GaNi2Mg2 (C2/c, #15), (110) face, NM calculation by r2SCAN -> WF 3.56 eV